Computed values

Crystal & Symmetry & Case & Functional & Remark & Result \\
\hline
(110) face of silicon whose topmost atoms each carry a single hydrogen atom & - & C atom (in CH3O2; bonded to 2 H and 2 O) of reacted HCOOH (turned into CH3O2 (with H from the slab, on Si)), adsorption density 0.80 nm⁻² & HSE06 ΔSCF on r²SCAN+rVV10 geometries & not checked against measurements; other products may be lower & core-level C 1s binding-energy shift (relative to C bonded to H and 2 O in gaseous HCOOH) -3.24 eV \\
bimolecular gas-phase abstraction step GeH₃ + MoO₂Cl₂ → GeH₃Cl + MoO₂Cl & - & - & transition-state theory with Eckart tunneling on ωB97M-V//ωB97X-D3(BJ) & not checked against measurements; part of the path wasn't followed, so the barrier may be higher; overstated, as the saddle lies below the reactants & log10 of the reaction probability per collision (100 °C, high-pressure limit) -2.9; log10 of the reaction probability per collision (200 °C, high-pressure limit) -3.3; log10 of the reaction probability per collision (300 °C, high-pressure limit) -3.5; log10 of the reaction probability per collision (400 °C, high-pressure limit) -3.6 \\
monoclinic HfO₂ & - & complex formed by F incorporated on the O sublattice and Y incorporated on the Hf sublattice, charge 0, on the O site with 3 Hf at 2.04 to 2.14 Å, atom: F with 2 Hf at 2.11 to 2.24 Å, 1 Y at 2.24 Å and 3 O at 2.48 to 2.72 Å, part of the defect & PBEsol ΔSCF on r²SCAN geometries & such values missed their lab check, which had only other elements & core-level F 1s binding-energy shift (relative to F on O's site at charge +1) -0.28 eV \\
B1 MgO & - & complex formed by N incorporated on the O sublattice and the H interstitial, charge +1, spin 1/2, about Cs symmetry, nucleus: O with 6 Mg at 2.05 to 2.12 Å, 3.0 Å from the atom with the most spin, mean of 2 alike & r²SCAN on HSE06 geometries & - & quadrupole coupling eQVzz/h of ¹⁷O -0.25 MHz; net spin on the atom (in its Voronoi cell) 0.014 electrons \\
the reaction WF6* + Zn* → WF5* + ZnF* on W(110) & - & - & harmonic transition-state theory on r²SCAN+rVV10//rev-vdW-DF2 & the same calculation in rev-vdW-DF2 missed its lab check on barriers; only an estimate, as no saddle converged; further bonds break past the saddle & log10 of the backward rate constant in s⁻¹ (300 °C, per site at unit coverages) -3.5 \\
bare Rh(111) & - & ordered monolayer of C6H6O (R-OH → RO* + ½ H2, R = phenyl), 4.6 molecules per nm², 2 per cell & rev-vdW-DF2 & this kind of calculation missed its lab check; such changes were mostly too negative & change in work function on coating -1.44 eV \\
cubic Y₂O₃ & Ia3̄ & complex formed by Ge incorporated on the Y sublattice and Ge incorporated on the Y sublattice, charge 0, on the Y site with 6 O at 2.25 to 2.33 Å and the Y site with 6 O at 2.28 Å, atom: O with 1 Ge at 1.77 Å and 2 Y at 2.38 to 2.47 Å, 1.8 Å from the defect & HSE06 ΔSCF on r²SCAN geometries & such values missed their lab check & core-level O 1s binding-energy shift (relative to the perfect crystal) 0.49 eV \\
first transition state in the aqueous cleavage of the Ge-Ge bond of Ge(OH)F2-GeH3 (a cluster model of germanium) by OH⁻ & - & 3 further explicit waters, etchant at 1 mol/L, associative path; at this point: Ge-O forms and 2 H transfers & B3LYP-D4/C-PCM & - & Ge-Ge distance (bond to the leaving group) 2.433 Å; magnitude of the imaginary frequency 78 cm-1; Ge-O distance (forming bond) 2.388 Å; angle between the forming bond and the bond to the leaving group 81 degrees \\
PtAl₂ & Fm3̄m & Sn diffusion by exchange with a vacancy, substitutional on the Al site, paired with V_Al & optB86b-vdW on r²SCAN geometries & not checked against measurements; activation energies built on it missed their lab check & migration barrier (in all three dimensions) 0.96 eV; top of the highest hop in which the guest moves (above the lowest guest-vacancy pair) 0.96 eV \\
reaction cyclo[CCCCHCHCH]* → CCHCHCHCC* on Si/Ti-terminated C54-TiSi2(131) (axes a < b < c) & - & - & rev-vdW-DF2 & not checked against measurements & reaction energy (each species adsorbed separately) -0.16 eV \\
aqueous equilibrium [Pt(SO4)(H2O)3] + SO4²⁻ ⇌ [Pt(SO4)2(H2O)2]²⁻ + H2O & - & ligand, in any protonation state: sulfate & ωB97M-V/SMD//B3LYP-D4 with no outer waters & this method missed its lab check; the method's mean absolute error on like measurements is 9.3 log units & log10 of the binding constant at 25 °C 10.4; standard Gibbs energy of reaction at 25 °C -59.6 kJ/mol \\
HfZrO4 & Pc & W on Hf's site next to interstitial O, polar orthorhombic phase, Hf and Zr in alternate (001) planes, charge -2, spin 1, about C1 symmetry, nucleus: Hf with 8 O at 2.07 to 2.35 Å, 3.5 Å from the atom with the most spin & HSE06 & hardly checked against measurements for such a metal; the isotropic part lacks core polarization & principal ¹⁷⁷Hf hyperfine value (smallest in size) 9.23 MHz; principal ¹⁷⁷Hf hyperfine value (middle in size) 9.67 MHz; principal ¹⁷⁷Hf hyperfine value (largest in size) 10.9 MHz \\
a single Ir adatom on Ti(0001) under 3% of biaxial compression & - & - & PBEsol & a lower site may have been missed; probably depends on the cell's size; the program warned about an electronic state; the clean slab's structure differs between functionals & distance to the nearest Ti atom (at the easiest hop's saddle) 2.29 Å; height above the clean surface's outermost atom (at the easiest hop's saddle) 1.31 Å; magnitude of its Hirshfeld spin moment (at the easiest hop's saddle) 0.00 μB \\
the reaction H2O* + Cl* → HCl* + OH* on Al/Cu-terminated η2-CuAl(001) (axes b < c < a) & - & - & rev-vdW-DF2 & not checked against measurements & reaction energy (each species adsorbed separately) 0.77 eV \\
rupture of the Zr–O linkage of ZrF₃–OSi(OH)₃ (a molecular model of zirconium silicate) on reaction with H₃PO₄ in water & - & 1 M etchant, 3 more waters treated explicitly, bond from the metal to the incoming group forms first & PBE0-D3(BJ)/SMD//B3LYP-D4 & this method missed its lab check; includes the metal's uptake of water; the metal may hold too few waters; forms with a further bridge, which can be much lower, were left out & Gibbs energy of the reactant complex relative to the separated reactants (25 °C) -57.8 kJ/mol; Gibbs energy of the first transition state relative to the separated reactants (Zr-O forms, 25 °C) -28.5 kJ/mol; Gibbs energy of the first intermediate relative to the separated reactants (with the bond whole and a new group other than water on the metal, 25 °C) -80.1 kJ/mol; Gibbs energy of the second transition state relative to the separated reactants (H transfer, 25 °C) -70.3 kJ/mol; Gibbs energy of the second intermediate relative to the separated reactants (with the bond whole and a new group other than water on the metal, 25 °C) -66.0 kJ/mol; Gibbs energy of the third transition state relative to the separated reactants (Zr-O breaks, 25 °C) -44.5 kJ/mol \\
the reaction NiHCl* + H* → NiCl* + H2* on Al-terminated Ni2Al3(10-11) & - & - & RPBE//rev-vdW-DF2 & this method puts whole depositions too far uphill & reaction energy (each species adsorbed separately) 0.62 eV \\